Within WC, Fe2Pt in R32, rhombohedral (lattice parameters set to Ru2Pt values) is found to have a D(E) averaged from about 0.2 eV below to about 0.2 eV above EF of 1.160 states/eV per atom, a spin polarization P close to the Fermi level of -67.78 % and a highest spin magnetic moment among all atomic sites of 2.827 Bohr magnetons. NaMgAs in P4/nmm, tetragonal ([100] axis strained uniaxially by -0.5%) was studied in PBEsol, where its E(ε) − E(0) equals 0.173 meV per atom and its stress along the uniaxial loading direction (positive for tension) equals -0.380 GPa. Ag3Zn in Pm-3m, cubic was studied in PET-OMat-S (machine-learned potential), where its cell volume per atom equals 17.0 Å³ per atom. Mo2CSi in R-3m was studied in r2SCAN, where its D(E) averaged from about 0.2 eV below to about 0.2 eV above EF equals 0.707 states/eV per atom and its average Fermi velocity equals 4.163 10⁵ m/s. Within r2SCAN+rVV10, h-BN in P63/mmc, hexagonal (-3% (0001) biaxial strain) is found to have an effective mass of electrons of 0.54 m0. cubic SrTiO3 in Pm-3m, cubic ([001] axis strained uniaxially by -3%) was studied in optB88-vdW, where its E(ε) − E(0) equals 10.85 meV per atom and its stress along the uniaxial loading direction (positive for tension) equals -10.14 GPa. Within PBE, Hf2CSi in Pmmn, orthorhombic (at p = 3 GPa) is found to have a cell volume per atom of 15.5 Å³ per atom. Zr3WRu2Si3 in Amm2, orthorhombic (-1.5% (001) biaxial strain) was studied in PBE, where its D(E) averaged from about 0.2 eV below to about 0.2 eV above EF equals 0.371 states/eV per atom, its E(ε) − E(0) equals 7.943 meV per atom and its half-trace of the in-plane stress tensor (compression negative) equals -5.459 GPa. Within PBE, ZnLa2P2Te in P-6m2 (+1.5% biaxial strain in the (0001) plane) is found to have a cell volume per atom of 34.2 Å³ per atom. Within optB88-vdW, BiPTe in P3m1 is found to have a calculated VBM–CBM gap of 0.00 eV. KLaTi2O6 in Amm2, orthorhombic was studied in MACE-MPA-0 (machine-learned potential), where its lowest zone-center optical phonon frequency (negative if imaginary) equals 57.41 cm^-1. Within PBEsol, HgZn3S2Se2 in P3m1, trigonal is found to have an effective mass of electrons of 0.08 m0.